Computed values

Within r2SCAN meta-GGA, V₂Ni₉Ag (P4/mmm) is found to have an average V Bader charge of 1.16 e, an average Ni Bader charge of -0.24 e and an average Ag Bader charge of -0.17 e. Within r²SCAN+rVV10, C₇H₁₂AgBrN₂O₇S (P1̄) is found to have an average Br Bader charge of -0.09 e. BaGd₂Si₂S₈ (Cc) was studied in r2SCAN meta-GGA, where its average Ba Bader charge equals 1.54 e, its average Gd Bader charge equals 2.00 e, its average Si Bader charge equals 2.71 e and its average S Bader charge equals -1.37 e. CsCeSiS₄ (Pnma) was studied in r²SCAN+rVV10, where its average Cs Bader charge equals 0.84 e, its average Ce Bader charge equals 1.93 e, its average Si Bader charge equals 2.70 e and its average S Bader charge equals -1.37 e. Within r2SCAN meta-GGA, NaHF₂ (R3̄m) is found to have an average Na Bader charge of 0.91 e, an average H Bader charge of 0.74 e and an average F Bader charge of -0.82 e. Within r2SCAN meta-GGA, Zr3Au2 (P4/mmm) is found to have an average Zr Bader charge of 0.99 e and an average Au Bader charge of -1.48 e. LaPdAuSn (P6̄m2) was studied in r2SCAN meta-GGA, where its average La Bader charge equals 1.62 e, its average Pd Bader charge equals -0.75 e, its average Au Bader charge equals -0.93 e and its average Sn Bader charge equals 0.07 e. AgSn₃Se₄ (I4/mmm) was studied in r²SCAN+rVV10, where its average Ag Bader charge equals 0.39 e, its average Sn Bader charge equals 0.98 e and its average Se Bader charge equals -0.83 e. Ge₁₃Sb₁₃Te₃₂ (P1) was studied in r²SCAN+rVV10, where its average Ge Bader charge equals 0.40 e, its average Sb Bader charge equals 0.53 e and its average Te Bader charge equals -0.38 e. YPuBr6 (C2) was studied in r²SCAN+rVV10, where its average Y Bader charge equals 2.08 e, its average Pu Bader charge equals 1.92 e and its average Br Bader charge equals -0.67 e. NaLi₂AlF₆ (R3) was studied in r2SCAN meta-GGA, where its average Na Bader charge equals 0.90 e, its average Li Bader charge equals 0.92 e, its average Al Bader charge equals 2.64 e and its average F Bader charge equals -0.90 e. Within r2SCAN meta-GGA, MnRh₃Ge₂ (P6₃/mmc) is found to have an average Mn Bader charge of 0.96 e, an average Rh Bader charge of -0.56 e and an average Ge Bader charge of 0.36 e. Pd₄Te (P4̄2₁c) was studied in r2SCAN meta-GGA, where its average Pd Bader charge equals -0.12 e and its average Te Bader charge equals 0.47 e. Within r2SCAN meta-GGA, SrCaRu2Si4 (Pm) is found to have an average Sr Bader charge of 1.32 e, an average Ca Bader charge of 1.38 e, an average Ru Bader charge of -1.21 e and an average Si Bader charge of -0.07 e. Within r2SCAN meta-GGA, Sr₂Pt₂Al (C2/c) is found to have an average Sr Bader charge of 1.33 e, an average Pt Bader charge of -1.95 e and an average Al Bader charge of 1.24 e. Nb10Ge6N (P-31m) was studied in r2SCAN meta-GGA, where its average Nb Bader charge equals 0.91 e, its average Ge Bader charge equals -1.24 e and its average N Bader charge equals -1.71 e.